Within rev-vdW-DF2, the transition state for F penetration into the Si-terminated PtSi(011) surface (b < a < c convention, F at 1.3 atoms/nm², between its ground-state site within 2.37 Å and that between 2.37 and 4.73 Å deep) is found to have a height h of F above the top atoms of the bare surface of -4.44 Å, a F–Si NN distance of 1.65 Å and a QTAIM charge of F of -0.90 e. Within rev-vdW-DF2, the reaction Ir(MeCp)(chd)* → Ir(chd)* + (MeCp)* on Ir(211) precovered with 7.7 NH per nm² (1.82 nm² cell, chd: 1,3-cyclohexadiene) (remark: this method missed its lab check on clean surfaces' barriers; the barrier may be far too high, as the path may not begin at the reactant's lowest pose; it binds differently on the clean surface) is found to have a transition-state energy relative to that on the clean surface, both referenced to the gas phase of 2.92 eV. Within PBEsol ΔSCF on r²SCAN+rVV10 geometries, a Mg atom (bonded to 7 C, and to As of the surface) of intact adsorbed MgCp2 on clean GaAs(110) (adsorbed at an areal density of 0.74/nm²) (remark: not checked against measurements; partly dissociated, with a bond stretched by over 18%) is found to have a Mg 2p3/2 core-level shift vs. Mg bonded to 10 C in gas-phase magnesocene of -1.14 eV. Within r²SCAN on HSE06 geometries, a complex of substitutional indium on the gallium site and substitutional iron on the gallium site (InGa–FeGa) in wurtzite GaN [P63mc, No. 186] (charge +1, spin 2, about Cs symmetry, nucleus: Ga with 4 N at 1.93 to 1.96 Å, 3.24 Å from the atom with the most spin, mean of 2 alike) (remark: the isotropic part lacks core polarization; in a test radical the isotropic part was over 25% off the all-electron value) is found to have an isotropic hyperfine parameter a(⁶⁹Ga) of 12.5 MHz and a dipolar hyperfine coupling T(⁶⁹Ga) (A∥ = A_iso + 2T) of 2.03 MHz.